Calculated properties

the gas-phase dissociation SnF4(py) → SnF4 + pyridine (py: pyridine) was studied in ωB97M-V//ωB97X-D3(BJ) (remark: not checked against measurements), where its bond dissociation energy at 0 K equals 1.30 eV.
Within B2GP-PLYP-D3(BJ)//ωB97X-D3(BJ), the gas-phase dissociation SbFCl → SbCl + F (remark: not checked against measurements) is found to have a bond dissociation energy at 0 K of 4.32 eV.
the gas-phase dissociation RuClBr2 → RuClBr + Br was studied in ωB97M-V//ωB97X-D3(BJ) (remark: not checked against measurements), where its bond dissociation energy at 0 K equals 1.75 eV.
Within ωB97M-V//ωB97X-D3(BJ), the gas-phase dissociation Al(C5Me5)Me2 → AlMe2 + C5Me5 (remark: not checked against measurements) is found to have a bond dissociation energy at 0 K of 3.40 eV.
the gas-phase dissociation GaH(OEt) → GaH + OEt was studied in CCSD(T)//ωB97X-D3(BJ) (remark: not checked against measurements; a structure keeps a stray imaginary mode), where its bond dissociation energy at 0 K equals 2.36 eV.
Within B2GP-PLYP-D3(BJ)//ωB97X-D3(BJ), I atom loss from gaseous CoOI2 to form CoOI (remark: not checked against measurements; a ground state's spin is unsure) is found to have a bond dissociation energy at 0 K of 0.68 eV.
the gas-phase dissociation MoCl(NMe2) → MoCl + NMe2 was studied in ωB97M-V//ωB97X-D3(BJ) (remark: not checked against measurements), where its bond dissociation energy at 0 K equals 2.92 eV.
the gas-phase dissociation Al(NCO)3 → Al(NCO)2 + NCO was studied in r2SCAN-D4//ωB97X-D3(BJ) (remark: not checked against measurements), where its bond dissociation energy at 0 K equals 5.11 eV.